First-principles data

Compound; Space group; System; Method; Remark; Result
LiSnAsTe; Pca21, no. 29; -; DFT-r2SCAN; -; total magnetic moment per atom 0.0 μ_B/atom
Sr2RhH2; I4/mmm; -; phonons alone in r2SCAN, at 300 K; -; electron MFP at 300 K from r²SCAN 10.4 nm
LiMnSb; P4/nmm, no. 129; -; r2SCAN, averaged at 300 K; -; ⟨mh*⟩ 0.77 m_e
K3Ga4Al5; I-4m2, no. 119; -; DFT-r2SCAN; -; average volume per atom 25 Å³/atom
Rb2ZnGeSe4; I-4; -; DFT-r2SCAN; -; average volume per atom 30 Å³/atom
K2PdF4; C2/m, no. 12; -; DFT-HSE06; -; theoretical energy band gap 4.3 eV
Ba3LuSb2O9; Immm, no. 71; gap: G0W0, wavelength: 297, thickness: 500; r2SCAN with independent particles and G0W0's gap, where absorption reaches 1 per μm; by direct transitions alone, 0.14 eV above the indirect gap; photon energy at α = 1 × 10⁴ cm⁻¹ 3.50 eV
Rh4AgIn24Sn4; P4/m, no. 83; -; DFT-r2SCAN; -; total magnetic moment per atom 0.0 μ_B/atom